formula, symmetry, case, observed, method, theoretical VBM–CBM gap [eV]
tetragonal PPbSr, "P4/nmm, no. 129", at 4.5 GPa, -, r2SCAN+SOC, 0.00
tetragonal F5PdRb2, "P4/mmm, no. 123", +2.4% biaxial strain in the (100) plane, -, BLYP, 0.00
tetragonal Ge2Ru, "I4/mcm, no. 140", -, -, HSE06 hybrid DFT, 0.00
orthorhombic BGa3NP3, "Amm2, no. 38", -, -, DFT (PBEsol), 0.00
ZnZr3N, Pmmm, -, -, HSE06 hybrid DFT, 0.00
tetragonal InMg2Ta, "P4/mmm, no. 123", on the lattice of Mg2HfIn, -, SOGGA11, 0.00
hexagonal cadmium oxide, "P63/mmc, no. 194", -, CdO (Fm-3m): optical gap = 2.5 eV (direct), HSE06 hybrid DFT, 1.07
tetragonal AlAu5Hf, "P4/mmm, no. 123", -, -, HSE06 hybrid DFT, 0.00